Crystal  System  Functional  Remark  Electron affinity [eV]
ZnO  sheet, with the lattice vectors of NiO  LDA  -  3.02
In8Te2Se5S  sheet, +3% in-plane uniaxial strain perpendicular to the shortest lattice vector  PBEsol  -  4.45
InS  sheet  PBEsol  -  4.49
CdZnCl4  sheet  optB88-vdW  -  4.16
ZrNCl  sheet, -2.4% biaxial strain in its plane  WC  -  4.17
CaCl2  sheet  PBEsol  -  2.43
InGaSe2  sheet, ε_yy = +1.6%, other strain components zero, y in-plane and ⊥ shortest lattice vector  PBE  doubtful  4.54
LuNbN2Br2  sheet  PBE  doubtful  5.83
Hf2SnS3Se3  sheet  LDA  doubtful  5.59
SrBiO2F  sheet  HSE06@PBE  -  3.21
MoSeS  sheet  PBE  doubtful  3.94
Ga4Te2SeS  sheet  SCAN  doubtful  3.76